DFT results

| crystal | symmetry | case | functional | remark | substitution energy [eV] |
|---|---|---|---|---|---|
| Nb3B2 | P4/mbm | W substituting for Nb (6-fold site), 1 in 18 | LDA | doubtful: it includes the strain energy of another functional's geometry | 0.45 |
| PtTe | No. 166 | Sb on the Te site (Sb_Te), under +1% of biaxial strain in the (0001) plane, 1 in 14 | GGA-PBEsol | - | 0.16 |
| beta-bismuth monoiodide | - | Si on the Bi site (Si_Bi) (3-fold site), 1 in 12 | r²SCAN+D3(BJ) | - | 1.61 |
| PtPdSi | No. 119 | Co on the Pd site (Co_Pd), 1 in 8 | GGA-PBE | doubtful: it includes the strain energy of another functional's geometry | 0.42 |
| zirconium nitride | No. 194 | C on the N site (C_N), under +0.8% of biaxial strain in the (0001) plane, 1 in 18 | vdW-DF-C09 | doubtful: it includes the strain energy of another functional's geometry | 2.70 |
| lithium thiogallate | No. 164 | P on the S site (P_S), 1 in 18 | SevenNet-l3i5 (machine-learned potential) | - | 1.70 |
| NiAs-type palladium antimonide | - | Sn on the Sb site (Sn_Sb), 1 in 16 | PET-OMAD-S (machine-learned potential) | - | -0.22 |
| 3C-silicon carbide | - | P on the Si site (P_Si), 1 in 27 | GGA-PBEsol | doubtful: it includes the strain energy of another functional's geometry | 1.16 |
| CoNiSi4 | No. 123 | Fe on the Co site (Fe_Co), 1 in 4 | GGA-PBE | - | 0.37 |
| L12 TiCo3 | No. 221 | Mo on the Ti site (Mo_Ti), 1 in 8 | SevenNet-0 (machine-learned potential) | - | 1.12 |
| EuY2Se4 | No. 122 | Cd on the Y site (Cd_Y), 1 in 8 | GGA-PBE | - | 3.42 |
| ordered Cd0.5Hg0.5S0.5Te0.5 | No. 160 | I on the S site (I_S), 1 in 7 | LDA | doubtful: it includes the strain energy of another functional's geometry | -0.16 |